Computed values

rev-vdW-DF2 run on graphite (C) (space group P63/mmc), atomically thin sheet, 3 layers finished: cleavage energy = 0.4 J m-2
DFT-LDA run on alpha-O5V2, atomically thin sheet, 2 layers finished: cleavage energy = 0.5 J m-2
r2SCAN+D3(BJ) run on ordered MoSe1.25S0.75 (space group Cm), atomically thin sheet, 2 layers finished: cleavage energy = 0.4 J m-2
PBE+D3(BJ) run on O2PbSn (space group P4/nmm), atomically thin sheet, 3 layers finished: cleavage energy = 0.5 J m-2
MACE-MPA-0+D3(BJ) (machine-learned potential) run on CdZnCl4 (space group C2/m), sheet, 1 layer finished: cleavage energy = 0.2 J m-2
PBE+D3(BJ) run on Ga2TeSe (space group P3m1), sheet, 2 layers finished: cleavage energy = 0.3 J m-2
DFT-LDA run on 3R-MoTe2 (space group R3m), atomically thin sheet, 2 layers finished: cleavage energy = 0.2 J m-2
PBE+D3(BJ) run on ordered Ga0.5Al0.5Te (space group P3m1), atomically thin sheet, 2 layers finished: cleavage energy = 0.3 J m-2
DFT-LDA run on α-AgF2 (space group Pbca), sheet, 1 layer finished: cleavage energy = 0.6 J m-2
r2SCAN+D3(BJ) run on S3Se2TeW3 (space group Cm), atomically thin sheet, 2 layers finished: cleavage energy = 0.5 J m-2
PBE+D3 run on BiCdClO2 (space group P21/m), atomically thin sheet, 1 layer finished: cleavage energy = 0.9 J m-2
rev-vdW-DF2 run on S4SnZr (space group C2/m), atomically thin sheet, 2 layers finished: cleavage energy = 0.3 J m-2